Calculated properties

At the r2SCAN meta-GGA level, interstitial fluorine at the coincidence interface joining Si-terminated CoSi₂(111) and Ta-terminated WC-type TaN(0001) (area per solute 0.86 nm², supercell with 7:12 surface cells, rotation angle 10.9°, in-plane strains in TaN of -2.2% and -2.2%) (remark: this method missed its lab check; an idealized interface, with no sites tried inside the TaN; the conductor would break within itself first) shows an effect of solute on work of separation, per solute atom, Rice-Wang (positive = cohesion-enhancing, negative = embrittling), TaN-side fracture surface carrying the solute of -3.36 eV and a change in work of separation per unit area, solute on the TaN fracture surface of -0.63 J/m².
According to DFT (PBEsol), Sb substituting for Si at the metastable form of the coincidence interface of Si-terminated NiSi2(111) with O-terminated α-quartz SiO2(0001) (one solute atom per 0.88 nm², matched at 7:4 surface cells, rotated by 19.1°, SiO2 strained by 2.4% and 2.4%) (remark: the same calculation in r2SCAN missed its lab check; an idealized interface, with no sites tried inside the SiO2; the partner has distorted; the clean interface may be only metastable; the fracture surfaces are metastable; the conductor would break within itself first; the bare oxygen-rich face may have a lower form) has an effect of solute on work of separation, per solute atom, Rice-Wang (positive = cohesion-enhancing, negative = embrittling), NiSi₂-side fracture surface carrying the solute of -0.62 eV.
According to RPBE, C on the Si site at the (103)[010] symmetric tilt grain boundary in C11b WSi₂ (area per solute atom of 1.00 nm²) (remark: not checked against measurements) has an effect of solute on work of separation, per solute atom, Rice-Wang (positive = cohesion-enhancing, negative = embrittling), without solute rearrangement to other surface sites of -0.79 eV.
According to r2SCAN meta-GGA, Al at the hcp Ru Σ7 (213̄0)[0001] symmetric tilt GB (area per solute atom of 0.61 nm²) (remark: only its sign was checked against measurements; the host has moments that may be an artifact) has an effect of solute on work of separation, per solute atom, Rice-Wang (positive = cohesion-enhancing, negative = embrittling), without solute rearrangement to other surface sites of -0.37 eV and a change in the Griffith work of interfacial separation due to the solute (solute left at the site where cleavage finds it) of -0.10 J/m².
At the RPBE level, carbon at the coincidence-lattice interface of ruthenium (0001) with the nitrogen-terminated (111) face of TiN (area per solute 1.01 nm², supercell with 16:13 surface cells, rotation angle 13.9°, in-plane strains in TiN of 0.3% and 0.3%) (remark: the same calculation in r2SCAN missed its lab check; an idealized interface, with no sites tried inside the TiN) shows an effect of solute on work of separation, per solute atom, Rice-Wang (positive = cohesion-enhancing, negative = embrittling), Ru-side fracture surface carrying the solute of -1.26 eV.
At the DFT (PBEsol) level, N interstitial at the coincidence-site-lattice interface between NiAl(110) and Si-terminated 3C-SiC(111) (area per solute 1.16 nm², supercell with 10:14 surface cells, rotation angle 10.9°, in-plane strains in SiC of 1.4% and -0.6%) (remark: the same calculation in r2SCAN missed its lab check; an idealized interface, with no sites tried inside the SiC; includes a transfer of charge that parted faces wouldn't have) shows an effect of solute on work of separation, per solute atom, Rice-Wang (positive = cohesion-enhancing, negative = embrittling), SiC-side fracture surface carrying the solute of -0.40 eV.
According to r2SCAN meta-GGA, Cl substituting for Al at the Σ3 (111)[1-10] symmetric tilt grain boundary in CsCl-type RhAl (one solute atom per 0.61 nm²) (remark: not checked against measurements; the fracture surfaces are metastable) has a solute-induced change in the work of separation per solute atom in the Rice-Wang model, lowest-energy site on either fracture surface (negative = embrittling) of -3.60 eV, a ΔW_sep per unit area with the solute on its preferred fracture surface, at the most stable site of -0.94 J/m² and a solute segregation energy to the free surface of RhAl, substitutional bulk reference, most favourable site on either fracture surface (negative favours segregation) of -5.30 eV.
According to DFT (PBEsol), O at the Σ19 symmetric tilt grain boundary of bcc Mo with boundary plane (116) and tilt axis [11̄0] (area per solute atom of 0.61 nm²) (remark: only its sign in r2SCAN was checked against measurements) has a solute-induced change in the work of separation per solute atom in the Rice-Wang model, lowest-energy site on either fracture surface (negative = embrittling) of -1.45 eV.
According to RPBE, Cd at the (11-21)[1-100] symmetric tilt grain boundary in hcp Ti (one solute atom per 0.74 nm²) (remark: only its sign in r2SCAN was checked against measurements; the host has moments that may be an artifact) has a solute-induced change in the work of separation per solute atom in the Rice-Wang model, lowest-energy site on either fracture surface (negative = embrittling) of -1.00 eV.
According to DFT (PBEsol), S segregant at the N-terminated Cu(111)/WC-type TaN(0001) coincidence interface (area per solute 0.66 nm², supercell with 4:3 surface cells, rotation angle 30°, in-plane strains in TaN of -0.6% and -0.6%) (remark: the same calculation in r2SCAN missed its lab check; an idealized interface, with no sites tried inside the TaN; the fracture surfaces are metastable) has an effect of solute on work of separation, per solute atom, Rice-Wang (positive = cohesion-enhancing, negative = embrittling), Cu-side fracture surface carrying the solute of -1.81 eV.
According to RPBE, interstitial C at the coincidence interface of C54 TiSi2(001) with bcc Ta(110) (solute areal density 1/(1.18 nm²), lattice-matched with 6:15 surface cells at a relative rotation of 10.7°, Ta lattice strained 1.6% and 0.2%, lattice parameters ordered a < b < c) (remark: the same calculation in r2SCAN missed its lab check; an idealized interface, with no sites tried inside the Ta; the conductor would break within itself first) has an effect of solute on work of separation, per solute atom, Rice-Wang (positive = cohesion-enhancing, negative = embrittling), Ta-side fracture surface carrying the solute of -0.24 eV.
At the DFT (PBEsol) level, O at the coincidence interface of Cu(111) with O-terminated α-Al2O3(0001) (one solute atom per 0.72 nm², matched at 13:4 surface cells, rotated by 13.9°, Al2O3 strained by -4.2% and -4.2%) (remark: the same calculation in r2SCAN missed its lab check; an idealized interface, with no sites tried inside the Al2O3; the conductor would break within itself first; the fracture surfaces are metastable; the bare oxygen-rich face may have a lower form) shows an effect of solute on work of separation, per solute atom, Rice-Wang (positive = cohesion-enhancing, negative = embrittling), Cu-side fracture surface carrying the solute of -1.23 eV.
According to RPBE, W at the coincidence interface of Mo(110) with N-terminated WC-type TaN(0001) (one solute atom per 1.05 nm², matched at 15:14 surface cells, rotated by 0.4°, TaN strained by 1.4% and -0.7%) (remark: the same calculation in r2SCAN missed its lab check; an idealized interface, with no sites tried inside the TaN; the fracture surfaces are metastable) has an effect of solute on work of separation, per solute atom, Rice-Wang (positive = cohesion-enhancing, negative = embrittling), TaN-side fracture surface carrying the solute of -0.40 eV.
At the DFT (PBEsol) level, O impurity at the Σ5 (310)[001] symmetric tilt grain boundary in face-centered cubic Ir (area per solute atom of 0.94 nm²) (remark: only its sign in r2SCAN was checked against measurements) shows a solute-induced change in the work of separation per solute atom in the Rice-Wang model, lowest-energy site on either fracture surface (negative = embrittling) of -3.00 eV.
According to DFT (PBEsol), Co-site Cu at the commensurate B20 CoSi(001)/TiN(111) heterointerface, Ti-terminated on the TiN side (area per solute 1.15 nm², supercell with 6:15 surface cells, rotation angle 0°, in-plane strains in TiN of 1.5% and -2.4%) (remark: the same calculation in r2SCAN missed its lab check; an idealized interface, with no sites tried inside the TiN; the interface was relaxed in a higher electronic state; the conductor would break within itself first) has an effect of solute on work of separation, per solute atom, Rice-Wang (positive = cohesion-enhancing, negative = embrittling), TiN-side fracture surface carrying the solute of 1.12 eV.
At the RPBE level, Ti substituting for Ru at the metastable form of the coincidence interface of RuAl(110) with O-terminated α-quartz SiO2(0001) (one solute atom per 1.26 nm², matched at 10:6 surface cells, rotated by 0°, SiO2 strained by 1.1% and -1%) (remark: the same calculation in r2SCAN missed its lab check; an idealized interface, with no sites tried inside the SiO2; the partner has distorted; the clean interface may be only metastable; the host has moments that may be an artifact; the interface was relaxed in a higher electronic state; the conductor would break within itself first; the fracture surfaces are metastable; the bare oxygen-rich face may have a lower form) shows an effect of solute on work of separation, per solute atom, Rice-Wang (positive = cohesion-enhancing, negative = embrittling), RuAl-side fracture surface carrying the solute of 1.20 eV.
At the r2SCAN meta-GGA level, interfacial Mn in the Ir(111)/Ti-TiN(111) coincidence interface (Ti-terminated TiN) (area per solute 1.02 nm², supercell with 16:13 surface cells, rotation angle 13.9°, in-plane strains in TiN of 0.8% and 0.8%) (remark: this method missed its lab check; an idealized interface, with no sites tried inside the TiN; the conductor would break within itself first) shows an effect of solute on work of separation, per solute atom, Rice-Wang (positive = cohesion-enhancing, negative = embrittling), Ir-side fracture surface carrying the solute of -0.26 eV and a change in the Griffith work of interfacial separation due to the solute (solute on the Ir fracture surface) of -0.04 J/m².
At the r2SCAN meta-GGA level, Si substituting for Al at the RuAl(110)/Ti-terminated TiN(111) coincidence interface (area per solute 1.64 nm², supercell with 13:21 surface cells, rotation angle 11.3°, in-plane strains in TiN of 1.7% and -1.2%) (remark: this method missed its lab check; an idealized interface, with no sites tried inside the TiN; the conductor would break within itself first) shows an effect of solute on work of separation, per solute atom, Rice-Wang (positive = cohesion-enhancing, negative = embrittling), TiN-side fracture surface carrying the solute of 3.36 eV and a change in work of separation per unit area, solute on the TiN fracture surface of 0.33 J/m².
According to RPBE, Cl substituting for Co at the coincidence interface of Si-terminated CoSi2(111) with bcc Ta(110) (areal solute density 1/1.22 nm⁻², commensurate 5:8 surface cells, θ = 24.7°, ε(Ta) = 0.5%, -1.5%) (remark: the same calculation in r2SCAN missed its lab check; an idealized interface, with no sites tried inside the Ta; the conductor would break within itself first) has an effect of solute on work of separation, per solute atom, Rice-Wang (positive = cohesion-enhancing, negative = embrittling), CoSi₂-side fracture surface carrying the solute of -2.91 eV.
According to RPBE, B interstitial at the (101) twin boundary in MnP-type NiSi (area per solute atom of 1.01 nm²) (remark: not checked against measurements; the fracture surfaces are metastable) has a solute-induced change in the work of separation per solute atom in the Rice-Wang model, lowest-energy site on either fracture surface (negative = embrittling) of -0.09 eV.
According to RPBE, interstitial O at the Σ9 (221)[1-10] symmetric tilt grain boundary in CsCl-type RuAl (one solute atom per 0.80 nm²) (remark: not checked against measurements) has a solute-induced change in the work of separation per solute atom in the Rice-Wang model, lowest-energy site on either fracture surface (negative = embrittling) of -1.07 eV.
According to r2SCAN meta-GGA, substitutional S on the Ni sublattice at the Σ5 (310)/[001] STGB in fluorite NiSi₂ (area per solute atom of 0.92 nm²) (remark: not checked against measurements; the fracture surfaces are metastable; the cut leaves faces that lie above the crystal's plain ones) has an effect of solute on work of separation, per solute atom, Rice-Wang (positive = cohesion-enhancing, negative = embrittling), without solute rearrangement to other surface sites of 0.39 eV, a change in the Griffith work of interfacial separation due to the solute (solute left at the site where cleavage finds it) of 0.07 J/m² and a FS segregation energy of the solute from a substitutional site in bulk NiSi₂, solute remaining at the site exposed by cleavage (negative = bound) of -2.24 eV.
At the RPBE level, O at the coincidence interface of Cu(001) with TiN(001) (one solute atom per 0.83 nm², matched at 13:9 surface cells, rotated by 33.7°, TiN strained by 1.5% and 1.5%) (remark: the same calculation in r2SCAN missed its lab check; an idealized interface, with no sites tried inside the TiN) shows an effect of solute on work of separation, per solute atom, Rice-Wang (positive = cohesion-enhancing, negative = embrittling), TiN-side fracture surface carrying the solute of -1.77 eV.
According to DFT (PBEsol), an interstitial N atom at the coincidence interface formed by the NiAl(110) and Ru(0001) surfaces (areal solute density 1/0.93 nm⁻², commensurate 8:15 surface cells, θ = 30°, ε(Ru) = -0.2%, -2.2%) (remark: the same calculation in r2SCAN missed its lab check; an idealized interface, with no sites tried inside the Ru; the conductor would break within itself first) has an effect of solute on work of separation, per solute atom, Rice-Wang (positive = cohesion-enhancing, negative = embrittling), NiAl-side fracture surface carrying the solute of -0.54 eV.